DFT results

With r2SCAN, we obtain for orthorhombic Cr2Si (#63) a largest site-resolved magnetic moment of 2.71 μ_B, a volume magnetization μ0M of 0.00 T and an absolute spin polarisation at the Fermi level of 0.00 %.